Within r2SCAN+rVV10, the lead magnesium sulfide PbMgS2 (C2/m, No. 12) is found to have a density ρ of 5.636 g cm⁻³, an average nearest-neighbor distance of 2.727 Å, a unit-cell parameter a of 6.766 Å, a cell length b of 3.907 Å, a unit-cell parameter c of 6.965 Å and a lattice angle β of the conventional cell of 108.9 deg.

Within r2SCAN meta-GGA, AgGa2PSe2 (I-4m2, No. 119) is found to have a density ρ of 5.195 g cm⁻³, an average nearest-neighbor distance of 2.435 Å, a unit-cell parameter a of 3.909 Å, a unit-cell parameter c of 18.25 Å and an average P-site bond length (4 nearest neighbors) of 2.369 Å.

Within DFT (PBEsol), the gold manganese antimonide AuMnSb (P4/nmm, No. 129) (remark: not the ground state) is found to have a density ρ of 10.21 g cm⁻³, an average nearest-neighbor distance of 2.662 Å, a unit-cell parameter a of 4.722 Å, a unit-cell parameter c of 5.452 Å and an average Au-site bond length (10 nearest neighbors) of 3.015 Å.

CGe2N4 (Aea2, No. 41) was studied in r2SCAN meta-GGA, where its density ρ equals 3.440 g cm⁻³, its average nearest-neighbor distance equals 1.554 Å, its unit-cell parameter a equals 5.662 Å, its cell length b equals 14.28 Å, its unit-cell parameter c equals 5.094 Å and its average Ge-site bond length (4 nearest neighbors) equals 1.824 Å.

Within HSE06 hybrid DFT, Ag4CsKRb2Te4 (C2/m, No. 12) is found to have a density ρ of 5.006 g cm⁻³, an average nearest-neighbor distance of 3.122 Å, a unit-cell parameter a of 22.66 Å, a cell length b of 4.828 Å, a unit-cell parameter c of 8.372 Å and a lattice angle β of the conventional cell of 111.5 deg.

Within r2SCAN meta-GGA, the zinc hafnium tin oxide Zn4HfSn3O12 (P-1, No. 2) is found to have a density ρ of 7.412 g cm⁻³, an average nearest-neighbor distance of 2.016 Å, a unit-cell parameter a of 5.298 Å, a cell length b of 5.344 Å, a unit-cell parameter c of 7.818 Å and an average nearest-neighbor distance around Hf (CN = 6) of 2.085 Å.

C2Ge6PbSi7 (Imm2, No. 44) was studied in r2SCAN meta-GGA, where its density ρ equals 4.737 g cm⁻³, its average nearest-neighbor distance equals 2.197 Å, its unit-cell parameter a equals 7.381 Å, its cell length b equals 7.574 Å, its unit-cell parameter c equals 10.83 Å and its average Pb-site bond length (4 nearest neighbors) equals 2.624 Å.

the iridium tungsten oxide IrWO5 (I4mm, No. 107) was studied in DFT (PBEsol) (remark: doubtful), where its density ρ equals 6.189 g cm⁻³, its unit-cell parameter c equals 8.931 Å and its average Ir-site bond length (5 nearest neighbors) equals 1.936 Å.

the rubidium barium phosphide RbBaP (P6_3/mmc, No. 194) was studied in HSE06 hybrid DFT, where its density ρ equals 4.284 g cm⁻³, its average nearest-neighbor distance equals 3.361 Å, its unit-cell parameter a equals 5.648 Å, its unit-cell parameter c equals 7.120 Å and its average P-site bond length (11 nearest neighbors) equals 3.563 Å.

the sodium ruthenium chloride Na2RuCl6 (R-3, No. 148) was studied in rVV10, where its density ρ equals 2.858 g cm⁻³, its average nearest-neighbor distance equals 2.460 Å, its unit-cell parameter a equals 6.693 Å, its unit-cell parameter c equals 16.16 Å and its average first-shell bond length around the Cl site equals 2.372 Å.

the magnesium zirconium nitride MgZr3N (Pm-3m, No. 221) was studied in r2SCAN meta-GGA, where its density ρ equals 5.615 g cm⁻³, its average nearest-neighbor distance equals 2.446 Å, its unit-cell parameter a equals 4.519 Å and its average Zr-site bond length (2 nearest neighbors) equals 2.259 Å.

Within r2SCAN meta-GGA, the Ti-Ir-Ni-Zn compound Ti3Ir2NiZn3 (P-62m, No. 189) is found to have a density ρ of 10.04 g cm⁻³, an average nearest-neighbor distance of 2.547 Å, a unit-cell parameter a of 7.147 Å, a unit-cell parameter c of 2.926 Å and an average Zn-site bond length (2 nearest neighbors) of 2.423 Å.